TaNbWMn (No. 99) by r²SCAN -> abs. cross section per particle volume (small sphere in water, 400–700 nm) 10 μm²/μm³, abs. cross section per particle volume (small sphere in water, 700–1350 nm) 4.3 μm²/μm³
CaLa2S4 (No. 122) by r2SCAN shifted to the HSE06 gap -> RI (long-wavelength limit) 2.53, ε_inf 6.41, refractive index at 589 nm 2.69, birefringence in the long-wavelength limit 0.025, birefringence at 589 nm 0.029, V-number 12 [measured: CaLa2S4 (I-43d): refractive index 2.6 (single crystal, long-wavelength electronic limit n_inf, extrapolated)]
BaCaSn3 (No. 131) by r²SCAN -> L* (CIELAB colour) 76, CIELAB a* (+ red, − green) -1, CIE b* 1, chroma (C*_ab) 2
Ta7V6 (No. 166) by r²SCAN -> tantalum 5d density of states at the Fermi energy per eV per tantalum atom 0.76, vanadium 3d density of states at the Fermi energy per eV per vanadium atom 1.03
C8H4ClN2OTl (No. 14) by r2SCAN+rVV10 -> formation energy per atom 0.0 eV per atom
ScMgNi4 (No. 216) by r²SCAN -> unscreened free-electron (Drude) plasma energy 3.92 eV, position of the lowest plasmon resonance 9.18 eV, plasmonic quality factor −ε_1/ε_2 at 633 nm 0.73, opaque-surface solar absorptance α_sol 35 %, daylight transmittance of a 10 nm film 30 %, mean imaginary part of the interband dielectric function from 800 to 2500 nm 57
Na3PuO4(OH)2 (No. 43) by r²SCAN -> d_NN(O–H) 0.97 angstrom, d_NN(Pu–O) 1.89 angstrom, d_NN(Na–O) 2.27 angstrom
LuFe6Ga6 (Immm) by r²SCAN -> bulk elastic modulus 131 GPa
YMg8Ni4 (I4/mmm) by r²SCAN -> reflectivity for light of wavelength 450 nm 64 %, reflectivity for light of wavelength 550 nm 57 %, reflectivity for light of wavelength 633 nm 55 %, reflectivity for light of wavelength 650 nm 57 %
C16H12ClNOS (No. 2) by r2SCAN+rVV10 -> nitrogen 2p occupation number per atom 3.7, band center ε_2p − E_VBM of occupied N states -6.01 eV, sulfur 3p occupation number per atom 3.9, band center ε_3p − E_VBM of occupied S states -2.94 eV, chlorine 3p occupation number per atom 5.1, band center ε_3p − E_VBM of occupied Cl states -3.39 eV
BaSn(OH)6 (No. 14) by r²SCAN -> elastic shear modulus 22.5 GPa, tensile modulus 57.7 GPa, Poisson coefficient 0.28, volumetric mass density 4.10 g/cm^3, modulus of hydrostatic compression 43.7 GPa, elastic anisotropy index Aᵁ 0.32
Bi6AtO12 (R-3) by r2SCAN+rVV10 -> d_NN(At–O) 2.09 angstrom, d_NN(Bi–O) 2.18 angstrom
SrRuGa (P4/nmm) by r²SCAN -> strontium 4d density of states at the Fermi energy per eV per strontium atom 0.39, ruthenium 4d density of states at the Fermi energy per eV per ruthenium atom 0.69, gallium 4s density of states at the Fermi energy per eV per gallium atom 0.043, gallium 4p density of states at the Fermi energy per eV per gallium atom 0.40
Pa3UN7 (No. 63) by r²SCAN -> d_NN(U–N) 2.15 angstrom, d_NN(Pa–N) 2.25 angstrom
Ta2FeB2 (No. 65) by r²SCAN -> unscreened plasma frequency 2.34 eV, root-mean-square Fermi velocity 3.41 ×10⁵ m/s, ρλ 33.4 ×10⁻¹⁶ Ω m², minimum plasma frequency 2.11 eV, max. plasma freq. 2.71 eV, ρλ product along the best axis 25.7 ×10⁻¹⁶ Ω m²
C13H13BrCuN2O2 (P-1) by r2SCAN+rVV10 -> electron effective mass m_n* (density of states) 15 mₑ, N_c at 300 K 1.4e+21 cm^-3, energy separation to the next conduction band of the same spin 0.25 eV, effective hole mass 45 mₑ, hole density-of-states effective mass 14 mₑ, valence band effective density of states N_v at 300 K 1.4e+21 cm^-3
HfFe2Pd8 (No. 12) by r2SCAN with spin–orbit coupling -> magnetic anisotropy constant K 0.38 MJ/m³, magnetocrystalline anisotropy energy 0.20 meV per magnetic atom, μ₀H_a 1.8 T, magnetic hardness parameter κ 1.30, theoretical (BH)_max 57 kJ/m³, spin magnetization μ₀M 0.53 T
KYSeS (R3m) by r2SCAN+rVV10 -> formation energy per atom -2.1 eV per atom
Fe3CrSb2(PO4)6 (No. 146) by r2SCAN+U -> modulus of the Cr atomic spin moment with SO coupling 2.43 Bohr magnetons, total spin moment (SOC included) 2.00 μB per formula unit
Sr2Ti6O11N2 (Cm) by r²SCAN -> d_NN(Ti–O) 1.77 angstrom, d_NN(Ti–N) 1.88 angstrom, d_NN(Sr–O) 2.55 angstrom
BaCaCu2Ga2 (No. 164) by r²SCAN -> interband ε_2 at 0.5 eV 39, interband ε_2 at 0.75 eV 23, interband ε_2 at 1 eV 24, interband ε_2 at 1.25 eV 30, interband ε_2 at 1.5 eV 21, interband ε_2 at 2 eV 12
Cs2CrBr2Cl4 (No. 69) by r2SCAN+U+rVV10 -> chromium 3d density of states at the Fermi energy per eV per chromium atom 0.65, bromine 4p density of states at the Fermi energy per eV per bromine atom 1.57, chlorine 3p density of states at the Fermi energy per eV per chlorine atom 0.50
ErNiGe2 (No. 63) by r²SCAN -> d_NN(Ni–Ge) 2.27 angstrom, d_NN(Er–Ge) 3.08 angstrom
Sr4RuO6 (R-3c) by r²SCAN -> O NQCC (absolute value) 4.23 MHz, highest-frequency O NQR line 1.21 MHz
La8Ge3PTe4 (No. 166) by r2SCAN+rVV10 -> elastic shear modulus 35.9 GPa, tensile modulus 90.0 GPa, Poisson coefficient 0.25, volumetric mass density 6.06 g/cm^3, modulus of hydrostatic compression 60.8 GPa, elastic anisotropy index Aᵁ 1.2
K3Na3NiF8 (No. 166) by r2SCAN+U shifted to the HSE06 gap -> absorption threshold for vertical transitions at α = 1 μm⁻¹ 7.46 eV, calculated offset of the absorption onset above the band gap 1.24 eV, absorption threshold for vertical transitions at α = 10 μm⁻¹ 7.80 eV, direct contribution to the absorption coefficient at 589 nm 0.00 per μm, photovoltaic efficiency limit of a 0.5 μm film from direct optical transitions 0.0 %
CaYZn3 (No. 63) by r²SCAN -> calculated VBM–CBM gap 0.0 eV
La2ScSn2 (No. 71) by r²SCAN -> formation energy per atom -0.8 eV per atom
Sc2IrCuIn4 (Amm2) by r²SCAN -> reflectance trough wavelength 480 nm, reflectivity at the bottom of the spectral dip 48 %
TiCoGa (No. 160) by r²SCAN -> unscreened plasma frequency 1.90 eV, root-mean-square Fermi velocity 2.33 ×10⁵ m/s, ρλ 34.2 ×10⁻¹⁶ Ω m², minimum plasma frequency 1.29 eV, max. plasma freq. 2.14 eV, ρλ product along the best axis 29.1 ×10⁻¹⁶ Ω m²
Sr2CaZn2Ge2 (No. 166) by r2SCAN+rVV10 -> L* (CIELAB colour) 77, CIELAB a* (+ red, − green) -5, CIE b* 4, chroma (C*_ab) 6
Bi5CoFe4O15 (No. 1) by r2SCAN+U -> formation energy per atom -1.5 eV per atom